First-principles data

HSEsol run on (100)-oriented ordered Si0.5Ge0.5 surface [Pnnm], H-capped slab of thickness 11.1 Å finished: CBM depth below vacuum = 3.4 eV
HSEsol run on BaZrO3 (BZO) [R-3c], (10-10) surface plane, 6.8 Å slab finished: CBM depth below vacuum = 1.3 eV
HSEsol run on BaZnOS (barium zinc oxysulfide) [Pca21], (100) surface plane, 9.4 Å slab finished: CBM depth below vacuum = 1.8 eV
HSE06+D3 run on Zr2Se3Te [Cm], sheet, 2 layers finished: CBM depth below vacuum = 5.0 eV
r²SCAN+rVV10 run on (001)-oriented NaFeGe2O6 pyroxene surface, 10.5 Å slab (remark: not the ground state) finished: CBM depth below vacuum = 6.4 eV
DFT (PBEsol) run on (100)-oriented SrAg2Te2 surface [I4/mmm], 8.4 Å slab finished: CBM depth below vacuum = 3.6 eV
r2SCAN meta-GGA run on Cd3Hg2S2Te3 [Cm], (010) surface, 6.6 Å film finished: CBM depth below vacuum = 4.0 eV
HSE06 hybrid DFT run on (010)-oriented ordered In0.5Al0.5N surface [Pna21], 10.0 Å slab finished: CBM depth below vacuum = 3.7 eV
r2SCAN meta-GGA run on (100)-oriented NaIBr3 surface [P-1], 11.1 Å slab finished: CBM depth below vacuum = 4.9 eV
HSEsol run on Sc2Se2Te [Immm], (100) surface, 7.8 Å film finished: CBM depth below vacuum = 3.8 eV
DFT-LDA run on HfZrSSe3 [Cm], 2D sheet, 1-layer finished: CBM depth below vacuum = 5.5 eV
HSE06+D3(BJ) run on HfSn4S9Se [Cm], 2D sheet, 2 monolayers finished: CBM depth below vacuum = 5.4 eV
r2SCAN meta-GGA run on (100)-oriented In4GaAs2Sb3 surface [I-4m2], 6.7 Å slab finished: CBM depth below vacuum = 4.5 eV
DFT (PBEsol) run on zircon-type LuVO4 [I41/amd], (100) surface, 10.5 Å film finished: CBM depth below vacuum = 4.7 eV
MVS run on NbSiC2 [Pmn21], (100) surface, 6.3 Å film finished: CBM depth below vacuum = 4.1 eV
optB88-vdW run on (010)-oriented CaScCuSe3 surface [P21/m], 7.7 Å slab finished: CBM depth below vacuum = 3.6 eV
HSE06 hybrid DFT run on CuAlSe2 (copper aluminium diselenide) [P42/m], (101) surface plane, 8.3 Å slab finished: CBM depth below vacuum = 3.2 eV
DFT (PBEsol) run on (110)-oriented CsLiSeO4 surface [F-43m], 11.5 Å slab finished: CBM depth below vacuum = 2.5 eV
HSE06 hybrid DFT run on (010)-oriented In3NP2 surface [Imm2], 11.9 Å slab finished: CBM depth below vacuum = 4.9 eV
HISS run on RbAgS3 [C2/c], (001) surface, 7.0 Å film finished: CBM depth below vacuum = 2.0 eV
r2SCAN meta-GGA run on Mg3Hf2TiN6, (100)-oriented film, thickness: approx. 13 Å, indexing: ordered cell, substitution: Ca for outermost Mg finished: CBM depth below vacuum = 1.7 eV
N12 run on (11-20)-oriented RbCdInCl6 surface [P312], 10.0 Å slab finished: CBM depth below vacuum = 4.0 eV
DFT-LDA run on CoCl3 (cobalt trichloride) [R-3], 2D sheet, 1-layer finished: CBM depth below vacuum = 5.6 eV
HSE12s run on (010)-oriented ordered CdS0.25Se0.75 surface [C2/m], 3.9 Å slab (remark: doubtful: this k-mesh is coarse for a metal) finished: CBM depth below vacuum = 4.0 eV
WC run on PbS (lead sulphide) [P21/m], (010) surface plane, 8.0 Å slab finished: CBM depth below vacuum = 3.5 eV; vs measured: PbS (Fm-3m): electron affinity 4.6 eV (300 K)
GAM run on (11-20)-oriented Hg3ZnSe2Te2 surface [R3m], 4.4 Å slab finished: CBM depth below vacuum = 3.8 eV
HISS+SOC run on (100)-oriented KAuCl2 surface [C2/m], 8.1 Å slab finished: CBM depth below vacuum = 2.1 eV
r2SCAN meta-GGA run on (11-20)-oriented Ca3SeC3 surface [P-6m2], 4.0 Å slab finished: CBM depth below vacuum = 1.8 eV
DFT (PBEsol) run on (010)-oriented Y6NiBr10 surface [P-1], 8.1 Å slab finished: CBM depth below vacuum = 3.4 eV
DFT (PBEsol) run on (11-20)-oriented ordered Mg0.5Hg0.5Te surface [P3m1], 6.9 Å slab finished: CBM depth below vacuum = 3.8 eV
rev-vdW-DF2 run on BiSbS3 [C2/m], 2D sheet, 1-layer finished: CBM depth below vacuum = 5.1 eV
DFT (PBEsol) run on (010)-oriented Rh2O3(II)-type indium sesquioxide surface, 11.1 Å slab finished: CBM depth below vacuum = 6.1 eV; vs measured: In2O3 (Ia-3): electron affinity 4.5 eV